- Ga3AlBSb5 (R3m): PBEsol elastic Debye temperature 276.6 K
- Pb$_2$Hg$_2$S$_3$Te (Amm2): PBEsol volume 30.0 Å³ per atom
- ZrSe3 (P21/m), +2.25% shear strain between [010] and [100]: HSE06+D3 calculated band gap 1.04 eV; vs lab value: unstrained ZrSe3 (ZrSe3 type, P21/m): optical gap = 1.2 eV (optical absorption)
- Cd$_2$BiSbO$_6$ (R$\bar{3}$): PET-OMat-S (machine-learned potential) elastic constant C44 55.13 GPa, Poisson's ratio (Hill average) 0.303, longitudinal speed of sound in a polycrystal 5.112 km/s, transverse speed of sound in a polycrystal 2.718 km/s, elastic Debye temperature 368.9 K
- full-Heusler MnCo$_2$Sn, under uniaxial strain of +3% in the [110] direction: OFR2 magnetic moment 1.26 μB per atom; vs lab value: unstrained MnCo2Sn (Fm-3m): saturation moment per atom = 1.27 μB
- Mg$_2$AgAlS$_4$ (Ama2): LDA (remark: doubtful: it includes the strain energy of another functional's geometry) formation energy -1.17 eV per atom
- GaBP$_2$ (P3m1): PBEsol elastic constant C44 62.00 GPa, Poisson's ratio (Hill average) 0.232, Vickers hardness (empirical estimate) 10.80 GPa, longitudinal speed of sound in a polycrystal 7.349 km/s, transverse speed of sound in a polycrystal 4.340 km/s, elastic Debye temperature 573.3 K
- ZrTi2Pt3Si3 (P3m1), -2% biaxial strain in the (0001) plane: HSE06 volume 16.9 Å³ per atom
- ScPt2Ni (I4/mmm): HSE06 (remark: doubtful) volume 15.2 Å³ per atom
- Fe$_6$CN$_2$ (P$\bar{3}$1m), at 5 gigapascals: PBEsol lattice constant a 4.644 Å, lattice constant c 4.281 Å, density 7.788 g/cm³, mean distance to the nearest neighbour 1.880 Å, shortest distance from N to its first shell of neighbours 1.879 Å, longest distance from N to its first shell of neighbours 1.879 Å
- Zr$_3$S$_2$Se$_2$Te$_2$ (P$\bar{3}$m1), under biaxial strain of +2% in the (0001) plane, other dimensions fixed: LDA density of states within about 0.2 eV of the Fermi level 0.178 states/eV per atom
- TiTaRe$_4$ (F$\bar{4}$3m), lattice parameters set to TiTaCr$_4$ values: LAK density of states within about 0.2 eV of the Fermi level 0.849 states/eV per atom